Calculated properties

decomposition step of surface-bound cyclic C(CH₂CH₃)CHCH(O)CHCH to cyclic C(CHCH₃)CHCH(O)CHCH plus adsorbed H on Ru(10-11) by harmonic transition-state theory on r²SCAN+rVV10//rev-vdW-DF2 (remark: the same calculation in rev-vdW-DF2 missed its lab check on barriers) -> log10 of the forward rate constant in s⁻¹ (200 °C) 13.0, log10 of the forward rate constant in s⁻¹ (300 °C) 13.1, log10 of the forward rate constant in s⁻¹ (400 °C) 13.1, log10 of the backward rate constant in s⁻¹ (300 °C, per site at unit coverages) 5.8
SiH₂F(ads) → SiH₂(ads) + F(ads) on the Mo(110) surface by harmonic transition-state theory on rev-vdW-DF2 (remark: this method missed its lab check on barriers) -> log10 of the forward rate constant in s⁻¹ (200 °C) 3.6, log10 of the forward rate constant in s⁻¹ (300 °C) 5.1, log10 of the forward rate constant in s⁻¹ (400 °C) 6.2, log10 of the backward rate constant in s⁻¹ (300 °C, per site at unit coverages) 6.6